DFT results

crystal & space group & system & method & remark & result \\
\hline
Mo4CuGa & I422 & - & r²SCAN & - & resistivity times mean free path, ρλ (along c) 20.98 10⁻¹⁶ Ω m² \\
Zr$_{4}$N & #221 & - & PBEsol & - & volume 18.4 Å³ per atom \\
Ca$_{2}$Bi$_{3}$ & #12 & - & HSE06 & - & volume 32.4 Å³ per atom \\
NaNbOCl$_{4}$ & #5 & - & HSE06+D3(BJ) & - & volume 22.2 Å³ per atom \\
Pd$_{2}$PtAl & #123 & - & HSE06 & - & elastic constant C13 174.8 GPa; elastic constant C33 237.1 GPa; elastic constant C44 92.78 GPa; Poisson's ratio (Hill average) 0.357; longitudinal speed of sound in a polycrystal 4.697 km/s; transverse speed of sound in a polycrystal 2.217 km/s \\
Mg$_{2}$Zn$_{5}$STe$_{6}$ & #160 & - & LDA & - & energy of formation -0.46 eV per atom \\
LiYTe2 & R-3m & - & PBEsol & - & elastic constant C13 20.65 GPa; elastic constant C33 56.87 GPa; elastic constant C44 19.05 GPa; Poisson's ratio (Hill average) 0.248; longitudinal speed of sound in a polycrystal 3.514 km/s; transverse speed of sound in a polycrystal 2.036 km/s \\
CdCN$_{2}$ (cadmium carbodiimide) & #166 & +1.5% biaxial strain in the (11-20) plane & HSE06 & - & calculated band gap 3.46 eV \\
Ba4SbI2Cl3 & Cm & - & PBEsol & doubtful & long-wavelength refractive index (mean over directions) 2.060 \\
ZrTa$_{2}$VSi$_{2}$ & #8 & - & PBEsol & - & transverse speed of sound in a polycrystal 3.437 km/s; elastic Debye temperature 452.4 K \\
PtBiTe & #31 & - & HISS & - & volume 25.8 Å³ per atom \\
LaLuCN$_{2}$O$_{2}$ & #156 & - & r²SCAN & without LO-TO splitting & top optical phonon 2143 cm⁻¹ \\
Cs$_{2}$LiOCl & #123 & - & PBEsol & - & mean electron mass 0.39 electron masses \\
InAlO$_{3}$ & #221 & - & PBEsol & without LO-TO splitting & top optical phonon 794 cm⁻¹ \\
Ru$_{2}$AgGa$_{4}$ & #139 & - & HSE06 & - & calculated band gap 0.00 eV \\
Ta$_{4}$CuAgAl$_{6}$ & #12 & - & r²SCAN+rVV10 & - & energy of formation -0.20 eV per atom \\
LuZnPO & #166 & -2.4% uniaxial strain along [1-100] & AM05 & - & calculated band gap 0.79 eV \\
stannite-type Cu$_{2}$HgGeTe$_{4}$ & - & - & MN15 & - & volume 28.5 Å³ per atom \\
CaGeTeSe & P2/m & - & r²SCAN & doubtful: the cell and its end members may not have kept one structure & energy of mixing from CaGeTe2 and CaGeSe2 in the R-3m structure 43.46 meV/atom \\
Pd5Ge & C2/m & on the lattice of Cu5Ge & r²SCAN+SOC & - & density of states within about 0.2 eV of the Fermi level 0.591 states/eV per atom \\
ZrAgAl & #187 & - & TPSS & - & density of states within about 0.2 eV of the Fermi level 0.681 states/eV per atom; mean Fermi velocity 3.651 10⁵ m/s \\
BaSrLuAsO$_{6}$ & #216 & - & PBEsol & - & volume 12.9 Å³ per atom \\
WMoS4 & P-6m2 & -1% uniaxial strain along [11-20] & PET-OMAD-S+D3(BJ) (machine-learned potential) & - & volume 16.3 Å³ per atom \\
FeIr2Rh & I-4m2 & at 6 GPa & LDA (VWN) & - & density of states within about 0.2 eV of the Fermi level 1.158 states/eV per atom; mean Fermi velocity 3.561 10⁵ m/s; spin polarisation near the Fermi level -0.72 %; largest spin moment on one atom 2.315 μB \\